Compound & Space group & Case & Functional & Remark & Result \\
\hline
HfInNiPt & - & slab model of the (110) surface, roughly 9 Å in thickness, outermost In sites occupied by Ga & DFT (PBEsol) & - & mean nearest-neighbour distance 2.588 angstrom; z_max − z_min of the atomic positions 6.743 angstrom; nearest-neighbour distance from a substitution site to the rest of the slab 2.583 angstrom \\
FePt2Ta & I4/mmm, #139 & point defect Va_Fe[0], 36-site supercell, all Δμ = 0 relative to the elemental phases & DFT (PBEsol) & - & formation energy E_f 1.11 eV \\
MoO3Y (1 0 0) surface & Pnma, #62 & d_slab = 11.8 Å & DFT-LDA & not the ground state; doubtful & E_vac − E_F 3.48 eV \\
Ge4Sc3 & Cmcm, #63 & point defect Ge_Sc[0] (8-fold site), Sc-rich case, periodic cell with 42 atoms & r²SCAN+rVV10 & - & formation energy E_f 5.24 eV \\
ordered InAs0.75Sb0.25 & P1, #1 & point defect Se_Sb, substituted fraction x = 1/4 & PET-MAD-S 1.6 (machine-learned potential) & - & substitution energy E_sub -0.91 eV \\
Rh2RuZr3 (10-10) surface & P-3m1, #164 & d_slab = 11.9 Å & hybrid DFT (HSE06) & doubtful: it includes the strain energy of another functional's geometry & E_surf 1.74 J m⁻² \\
Al9NbTi2 (0 0 1) surface & Immm, #71 & d_slab = 5.7 Å & r²SCAN+rVV10+SOC & doubtful: it includes the strain energy of another functional's geometry & E_surf 2.15 J m⁻² \\
AlTa2W & P4/mmm, #123 & - & DFT (r2SCAN) & - & average DOS within approximately ±0.4 eV of the Fermi level 0.519 states/eV per atom \\
Fe3Co2Ni7 & Pm & - & HSE12 & doubtful: the cells may be in different spin or electronic states, so their differences needn't come from the stated change & average DOS within approximately ±0.4 eV of the Fermi level 0.165 states/eV per atom; near-E_F spin polarization 5.14 %; largest single-site spin moment (m_max) 3.459 μB \\
HgZnTe2 & Pmn21 & - & r²SCAN+rVV10 & - & V/N 31.2 Å³/atom \\
B3N6NaPb2Sr2 & Fmmm, #69 & - & SCAN & doubtful: it includes the strain energy of another functional's geometry & ΔE_f -0.77 eV/atom \\
GaNbZn (1 0 0) surface & P4/nmm, #129 & d_slab = 3.7 Å & r²SCAN+SOC & - & E_vac − E_F 4.23 eV \\